Compound; Symmetry; Case; Method; Result; experiment
Cs2GaNbSe5; C2; -; r2SCAN+rVV10; E_form -1.2 eV per atom; -
Ta10Te5Se13; Cmc21; -; a learned potential, on slabs that it relaxed and DFT didn't; "Wulff-averaged surface energy from slabs optimized by a machine learning interatomic potential without DFT relaxation 0.81 J/m^2; Wulff area fraction of the main facet family from slabs relaxed with a machine-learning potential but not with DFT 37 %; equilibrium crystal shape (ECS) flatness (slabs relaxed by ML potential, not DFT) 1.63; elongation of the Wulff polyhedron based on surface slabs relaxed by a machine-learned force field instead of DFT 1.07; sphericity of the equilibrium crystal shape from slabs relaxed with a machine-learning potential rather than DFT 0.90"; -
Ba2Cu2O3; C2/m; -; HSE06; calculated band gap Eg 3.5 eV; -
Ti2WB6; P6/mmm; -; r²SCAN; average volume per atom 9 A^3/atom; -
Cu4Ti3O8; R-3m; -; HSE06; calculated band gap Eg 2.0 eV; -
Cu2SiTe2Se; Cmc21; -; the study of doping limits (r2SCAN, against HSE06's band edges); "EC − EF at the n-type doping limit 0.47 eV; p-type pinning energy relative to the VBM -0.53 eV; lesser of the p-type doping limit above EV and the n-type doping limit below EC -0.53 eV"; -
NaAc3CdO6; R3m; -; r²SCAN; net magnetic moment μ 0.0 μB per atom; -
calcite-type GaBO3; R-3c; neutral Ga vacancy; r²SCAN; net magnetic moment of the vacancy supercell relative to the pristine supercell 3 μ_B; -
(201) Zr2MnGe2 surface; P4/mbm; -; r²SCAN; surface formation energy 1.5 J/m^2; -
Ta2Pd3Te5; Pnma; -; r2SCAN+rVV10; net magnetic moment μ 0.0 μB per atom; -
CdTe; P6422; -; r2SCAN+rVV10; "ρ 6.45 g/cc; energy above the convex hull of competing phases 74 meV per atom; crystal binding energy relative to isolated atoms 2.34 eV per atom"; "CdTe (F-43m): cohesive energy = 2.2 eV per atom; CdTe (cubic, F-43m): density = 5.87 g/cm³ (300 K)"
NdAgCl4; P4/nbm; (111) surface; r2SCAN+rVV10; surface formation energy 0.4 J/m^2; -